Calculated properties

crystal, space group, system, method, result
zinc-blende CdTe, F-43m, "-4.5% uniaxial strain along [111], other dimensions held", Stillinger-Weber (force field), ΔE vs. the undeformed cell 11.63 meV/atom; uniaxial tensile stress (negative in compression) -2.443 GPa
AlInGa₄N₆, Cm, shear strain of +2.25% between the [100] and [010] directions, SevenNet-l3i5 (machine-learned potential), ΔE vs. the undeformed cell 1.616 meV/atom; shear stress component 1.890 GPa